DFT results

NaAgGe2H6 (Pm); DFT-r2SCAN; mean distance from the Ag site to its 9 nearest neighbours: 2.787 Å